PBE0-D3(BJ)//ωB97X-D3(BJ) run on gas-phase dissociative ionization e⁻ + NbF4(OiPr) → NbF4⁺ + OiPr + 2 e⁻ (remark: not checked against measurements) finished: thermodynamic energy threshold E_thr at 0 K = 12.08 eV
r2SCAN-D4//ωB97X-D3(BJ) run on gas-phase dissociative ionization e⁻ + CoCp(vtms) → Co(vtms)⁺ (rearranged) + Cp + 2 e⁻, vtms: vinyltrimethylsilane (remark: not checked against measurements) finished: thermodynamic energy threshold E_thr at 0 K = 9.69 eV
B2GP-PLYP-D3(BJ)//ωB97X-D3(BJ) run on gas-phase dissociative electron attachment e⁻ + NiF(iPr-amd) → Ni(iPr-amd)⁻ (rearranged) + F, iPr-amd: N,N'-diisopropylacetamidinato (remark: not checked against measurements; lacks the spin-orbit correction) finished: thermodynamic energy threshold E_thr at 0 K = 4.21 eV
ωB97M-V//ωB97X-D3(BJ) run on gas-phase dissociative ionization e⁻ + TiCl(NMe2)2 → TiCl(NMe2) + NMe2⁺ (rearranged) + 2 e⁻ (remark: not checked against measurements) finished: thermodynamic energy threshold E_thr at 0 K = 9.22 eV
ωB97M-V//ωB97X-D3(BJ) run on dissociative ionization of isolated InCl2(hexamethyldisilazide) by electron impact, forming InCl2 plus a rearranged hexamethyldisilazide cation and 2 electrons, hmds: bis(trimethylsilyl)amido (remark: not checked against measurements) finished: thermodynamic energy threshold E_thr at 0 K = 8.92 eV
CCSD(T)//ωB97X-D3(BJ) run on gas-phase dissociative attachment (e + Sb(CF3)2 → CF3 + Sb(CF3)⁻) (remark: not checked against measurements) finished: thermodynamic energy threshold E_thr at 0 K = 0.30 eV
PBE0-D3(BJ)//ωB97X-D3(BJ) run on gas-phase dissociative electron attachment e⁻ + SbCl3(SMe2) → SbCl2(SMe2)⁻ (as loosely held pieces) + Cl (remark: not checked against measurements; a ground state's spin is unsure) finished: thermodynamic energy threshold E_thr at 0 K = 1.67 eV
CCSD(T)//ωB97X-D3(BJ) run on reaction SnCl3(NSi2H6)(g) + e⁻ → SnCl2(NSi2H6)⁺(g) + Cl⁻(g) + e⁻ (remark: not checked against measurements) finished: thermodynamic energy threshold E_thr at 0 K = 7.99 eV
r2SCAN-D4//ωB97X-D3(BJ) run on the gas-phase ion-pair formation e⁻ + SeMePh → SeMe⁻ + Ph⁺ + e⁻ (remark: not checked against measurements) finished: thermodynamic energy threshold E_thr at 0 K = 9.56 eV
r2SCAN-D4//ωB97X-D3(BJ) run on gas-phase dissociative ionization e⁻ + YCl2(OSiMe3) → YCl(OSiMe3) + Cl⁺ + 2 e⁻ (remark: not checked against measurements) finished: thermodynamic energy threshold E_thr at 0 K = 18.31 eV
CCSD(T)//ωB97X-D3(BJ) run on gas-phase dissociative ionization e⁻ + ZnH(NHtBu) → ZnH⁺ + NHtBu + 2 e⁻ (remark: not checked against measurements) finished: thermodynamic energy threshold E_thr at 0 K = 11.42 eV
PBE0-D3(BJ)//ωB97X-D3(BJ) run on the gas-phase dissociative electron attachment e⁻ + BCl2(NC4H8) → BCl2⁻ + NC4H8, ligand: pyrrolidino (remark: not checked against measurements) finished: thermodynamic energy threshold E_thr at 0 K = 4.05 eV
CCSD(T)//ωB97X-D3(BJ) run on gas-phase dissociative ionization e⁻ + Si(NEtMe)(OMe)2 → Si(NEtMe)(OMe) + OCH3⁺ (rearranged) + 2 e⁻ (remark: not checked against measurements) finished: thermodynamic energy threshold E_thr at 0 K = 9.93 eV
r2SCAN-D4//ωB97X-D3(BJ) run on the gas-phase dissociative electron attachment e⁻ + SnMe3(NiPr2) → SnMe3 + NiPr2⁻ (remark: not checked against measurements) finished: thermodynamic energy threshold E_thr at 0 K = 1.69 eV
PBE0-D3(BJ)//ωB97X-D3(BJ) run on gas-phase dissociative ionization e⁻ + Co(CO)2(NO)(NMe3) → Co(CO)2(NMe3) + NO⁺ + 2 e⁻ (remark: not checked against measurements) finished: thermodynamic energy threshold E_thr at 0 K = 11.59 eV
CCSD(T)//ωB97X-D3(BJ) run on the gas-phase dissociative electron attachment e⁻ + InCpCl2 → InCl2 + Cp⁻ (remark: not checked against measurements) finished: thermodynamic energy threshold E_thr at 0 K = 0.47 eV